Calculated properties

r2SCAN shifted to the HSE06 gap predicts that hexagonal cesium acetylide (space group #189) has a direct absorption onset at α = 1 μm⁻¹ of 4.52 eV, a theoretical offset of the absorption onset above the band gap of 0.41 eV, a direct absorption onset at α = 10 μm⁻¹ of 5.02 eV, an α at 589 nm (direct transitions only) of 0.00 per μm and an ideal solar cell efficiency η (thickness L = 0.5 μm, direct absorption) of 0.0 %.
r2SCAN shifted to the HSE06 gap gives orthorhombic AgAsMoO₆ (space group #19) a direct absorption onset at α = 1 μm⁻¹ of 3.46 eV, a theoretical offset of the absorption onset above the band gap of 0.09 eV, a direct absorption onset at α = 10 μm⁻¹ of 3.63 eV, an α at 589 nm (direct transitions only) of 0.00 per μm and an ideal solar cell efficiency η (thickness L = 0.5 μm, direct absorption) of 1.5 %.
r2SCAN+U+rVV10 shifted to the HSE06 gap gives monoclinic NH₄Fe(HCO₂)Cl₂ (space group #15) a direct absorption onset at α = 1 μm⁻¹ of 4.11 eV, a theoretical offset of the absorption onset above the band gap of 0.43 eV, a direct absorption onset at α = 10 μm⁻¹ of 5.69 eV, an α at 589 nm (direct transitions only) of 0.00 per μm and an ideal solar cell efficiency η (thickness L = 0.5 μm, direct absorption) of 0.0 %.
r2SCAN shifted to the HSE06 gap gives trigonal Li₂O₄SrTi (space group #152) a direct absorption onset at α = 1 μm⁻¹ of 6.42 eV, a theoretical offset of the absorption onset above the band gap of 0.50 eV, a direct absorption onset at α = 10 μm⁻¹ of 6.59 eV, an α at 589 nm (direct transitions only) of 0.00 per μm and an ideal solar cell efficiency η (thickness L = 0.5 μm, direct absorption) of 0.0 %.
r2SCAN+rVV10 shifted to the HSE06 gap gives C28H36N2O4S2 (space group P-1) a direct absorption onset at α = 1 μm⁻¹ of 2.98 eV, a theoretical offset of the absorption onset above the band gap of 0.17 eV, a direct absorption onset at α = 10 μm⁻¹ of 2.99 eV, an α at 589 nm (direct transitions only) of 0.00 per μm and an ideal solar cell efficiency η (thickness L = 0.5 μm, direct absorption) of 4.5 %.
r2SCAN shifted to the HSE06 gap gives γ-Ba₄O₉Ta₂ (space group #176) a direct absorption onset at α = 1 μm⁻¹ of 5.74 eV, a theoretical offset of the absorption onset above the band gap of 0.15 eV, a direct absorption onset at α = 10 μm⁻¹ of 6.22 eV, an α at 589 nm (direct transitions only) of 0.00 per μm and an ideal solar cell efficiency η (thickness L = 0.5 μm, direct absorption) of 0.0 %.
r2SCAN+rVV10 shifted to the HSE06 gap predicts that monoclinic C₁₈H₁₄N₂O₄Zn (space group #15) has a direct absorption onset at α = 1 μm⁻¹ of 4.76 eV, a theoretical offset of the absorption onset above the band gap of 0.06 eV, a direct absorption onset at α = 10 μm⁻¹ of 5.21 eV, an α at 589 nm (direct transitions only) of 0.00 per μm and an ideal solar cell efficiency η (thickness L = 0.5 μm, direct absorption) of 0.0 %.
r2SCAN+U shifted to the HSE06 gap gives monoclinic CaMnO₆Si₂ (space group #15) a direct absorption onset at α = 1 μm⁻¹ of 5.70 eV, a theoretical offset of the absorption onset above the band gap of 1.07 eV, a direct absorption onset at α = 10 μm⁻¹ of 7.53 eV, an α at 589 nm (direct transitions only) of 0.00 per μm and an ideal solar cell efficiency η (thickness L = 0.5 μm, direct absorption) of 0.0 %.
r2SCAN+rVV10 shifted to the HSE06 gap gives monoclinic Ag₂BaCl₆Cs₂ (space group #12) a direct absorption onset at α = 1 μm⁻¹ of 4.81 eV, a theoretical offset of the absorption onset above the band gap of 0.37 eV, a direct absorption onset at α = 10 μm⁻¹ of 5.55 eV, an α at 589 nm (direct transitions only) of 0.00 per μm and an ideal solar cell efficiency η (thickness L = 0.5 μm, direct absorption) of 0.0 %.
r2SCAN shifted to the HSE06 gap gives trigonal AcAlO₆Pu (space group #149) a direct absorption onset at α = 1 μm⁻¹ of 2.83 eV, a theoretical offset of the absorption onset above the band gap of 0.17 eV, a direct absorption onset at α = 10 μm⁻¹ of 3.48 eV, an α at 589 nm (direct transitions only) of 0.00 per μm and an ideal solar cell efficiency η (thickness L = 0.5 μm, direct absorption) of 5.1 %.
r2SCAN+rVV10 shifted to the HSE06 gap gives tetragonal Br₆PoRb₂ (space group #87) a direct absorption onset at α = 1 μm⁻¹ of 3.55 eV, a theoretical offset of the absorption onset above the band gap of 0.29 eV, a direct absorption onset at α = 10 μm⁻¹ of 3.62 eV, an α at 589 nm (direct transitions only) of 0.00 per μm and an ideal solar cell efficiency η (thickness L = 0.5 μm, direct absorption) of 1.0 %.
r2SCAN shifted to the HSE06 gap + SOC predicts that rhombohedral Cl₆LaRbTl₂ (space group #146) has a direct absorption onset at α = 1 μm⁻¹ of 5.31 eV, a theoretical offset of the absorption onset above the band gap of 0.26 eV, a direct absorption onset at α = 10 μm⁻¹ of 5.39 eV, an α at 589 nm (direct transitions only) of 0.00 per μm and an ideal solar cell efficiency η (thickness L = 0.5 μm, direct absorption) of 0.0 %.